1. 180° ferroelectric domain wall lying in the (10-10) plane of wurtzite Al0.750Yb0.250N, zigzag IDB*, single disorder realization, 216 sites: r2SCAN on r2SCAN+rVV10 geometries (remark: not checked against measurements) DW energy 131 mJ/m², mean energy barrier for one-step propagation of a planar domain wall 408 mJ/m²
2. (010) 180° domain wall in orthorhombic Pca21 ZrO2, with the tetragonal pattern reversed and the polar layers shifted by half a cell, strained across the polar axis by -3% along a and 0% along b: DFT (PBEsol) (remark: not checked against measurements) DW energy 164.3 mJ/m², barrier for the whole wall to move one step, with oxygen staying in its cation tetrahedron 213.6 mJ/m², polarisation jump ΔP across the wall, oxygen not leaving its cation tetrahedron 116.7 μC/cm²